We ran transition-state theory on r²SCAN-D4//PBE0-D3(BJ) on the gas-phase reaction GeEt4 + H2S → GeEt3(SH) + C2H6 (remark: not checked against measurements; the barrier from the reactants' complex may be much higher) and found that its common logarithm of the pseudo-unimolecular rate constant in s⁻¹ at 200 °C with the co-reactant at 100 Pa is -16.8, its common logarithm of the pseudo-unimolecular rate constant in s⁻¹ at 300 °C with the co-reactant at 100 Pa is -13.3 and its common logarithm of the pseudo-unimolecular rate constant in s⁻¹ at 400 °C with the co-reactant at 100 Pa is -10.9.
When the gas-phase reaction LaMe3 + NH3 → LaMe2(NH2) + CH4 is calculated with transition-state theory on r²SCAN-D4//PBE0-D3(BJ) (remark: not checked against measurements; the reactants first form a complex; the barrier from the reactants' complex may be much higher), the common logarithm of the pseudo-unimolecular rate constant in s⁻¹ at 400 °C with the co-reactant at 100 Pa is 6.3.